{"compound": "CsPbBr3 (100) [Pm-3m]/InN (11-20) [P63mc]", "method": "r2SCAN+rVV10 with HSE06 band edges", "ΔEv (film relative to the substrate) [eV]": 0.87}
{"compound": "amorphous Sc2Ti2O7/AlGaAs2 interface", "method": "r2SCAN with hybrid band edges", "remark": "a learned potential made the glass; this method failed its lab check", "electron tunneling barrier [eV]": 0.323, "hole tunneling barrier [eV]": 3.029}
{"compound": "Cr (110)–KCl (110) interface", "method": "r2SCAN+rVV10", "film–substrate separation [Å]": 2.09}
{"compound": "Im-3m Na(110) on P21 HfZrO4(001) [ferroelectric hafnia (100)]", "method": "r2SCAN+rVV10 with HSE06 band edges", "remark": "this method failed a lab check: a barrier's change between two metals on one substrate", "n-SBH [eV]": 1.03, "p-SBH [eV]": 4.69}
{"compound": "TiS3 (001) [P21/m]/CaSe (100) [Fm-3m]", "method": "r2SCAN+rVV10 with HSE06 band edges", "ΔEv (film relative to the substrate) [eV]": -0.65, "ΔEc (film relative to the substrate) [eV]": -2.41}
{"compound": "RbDyS2 (10-14) [R-3m]/FeP2 (010) [Pnnm]", "method": "r2SCAN+rVV10", "work of separation W_sep [J m-2]": 0.55, "closest atomic contact across the interface [Å]": 2.16, "interface dipole potential step ΔV [eV]": -1.94}
{"compound": "WC (10-10) [P-6m2]/TaN (100) [Fm-3m]", "method": "r2SCAN+rVV10", "work of separation W_sep [J m-2]": 4.44, "closest atomic contact across the interface [Å]": 2.00, "contact potential across the interface [eV]": 2.57}
{"compound": "amorphous GaO1.29N0.14/GaAs interface", "method": "dielectric-dependent PBE0", "remark": "a learned potential made the glass; this method failed its lab check", "calculated energy gap of the insulator [eV]": 4.288}